crystal	case	theory	remark	shortest Mn-Mn internuclear distance in the cluster [Å]	shortest bond length to surface N [Å]	q$_B$(cluster) [e]	m$_s$ of the cluster (Hirshfeld, net) [Bohr magnetons]	metal–support adhesion energy of the whole cluster, with the free cluster held in its adsorbed shape (positive if bound) [eV]
a 2-atom Mn cluster on θ-TaN(0001), with a full layer of NH in the places of the next N	lowest flat-lying form	DFT (PBEsol)	an idealized termination	2.47	1.90	1.49	0.0	4.86